Calculated properties

compound  space group  case  theory  result
nine-layer rhombohedral BaRuO3  -  S-on-O substitution (SO) (site 2 of 2), 1 out of 18  HSE03  mean density of states in a window of roughly ±0.4 eV centred on E_F 0.297 states/eV per atom
Fe-Pt-Sn compound FePt2Sn4  #2  Ru-on-Fe substitution (RuFe), 1 out of 4  DFT (PBEsol)  mean density of states in a window of roughly ±0.4 eV centred on E_F 0.511 states/eV per atom; DOS spin polarization near E_F -12.14 %; total spin magnetic moment of the cell 1.95 Bohr magnetons; max. atomic spin moment m_s 2.330 Bohr magnetons
C54 TiSi2  Fddd  Pd substituting for Si, 1 in 24  WC  mean density of states in a window of roughly ±0.4 eV centred on E_F 0.464 states/eV per atom
Mg-Ta-Pd compound Mg2TaPd9  #123  Zn-on-Mg substitution (ZnMg), 1 out of 8  r2SCAN+SOC  mean density of states in a window of roughly ±0.4 eV centred on E_F 0.650 states/eV per atom
full-Heusler ScPd2Pb  -  Bi-on-Pb substitution (BiPb), with 25% bismuth  HSE12  mean density of states in a window of roughly ±0.4 eV centred on E_F 0.293 states/eV per atom
fluorite-type CoSi2  #225  Ti-on-Si substitution (TiSi), 1 out of 16  r2SCAN+SOC  mean density of states in a window of roughly ±0.4 eV centred on E_F 0.386 states/eV per atom
yttrium bismuth sulfide Y3Bi2S  #164  -  r2SCAN+SOC  mean density of states in a window of roughly ±0.4 eV centred on E_F 0.321 states/eV per atom
Nb-Cr-Fe compound Nb2CrFe3  #166  Sb-on-Cr substitution (SbCr), 1 out of 4  optB88-vdW  mean density of states in a window of roughly ±0.4 eV centred on E_F 1.301 states/eV per atom; DOS spin polarization near E_F -11.35 %; total spin magnetic moment of the cell 5.872 Bohr magnetons; max. atomic spin moment m_s 0.713 Bohr magnetons
Ag2RhCl6  R-3  neutral Rh-on-Ag antisite, 36-atom cell  r2SCAN+D3(BJ)  mean density of states in a window of roughly ±0.4 eV centred on E_F 0.606 states/eV per atom
La2SbTe3  P4/nmm  neutral Sb-on-Te antisite (site 2 of 3), 24-atom cell  HISS  mean density of states in a window of roughly ±0.4 eV centred on E_F 0.245 states/eV per atom
Y4SnBi2  I-42d  In substituting for Sn, 1 in 4  hybrid DFT (HSE06)  mean density of states in a window of roughly ±0.4 eV centred on E_F 0.779 states/eV per atom
Sr-Ag-Ga compound SrAg3Ga2  #191  -  SG4  mean density of states in a window of roughly ±0.4 eV centred on E_F 0.454 states/eV per atom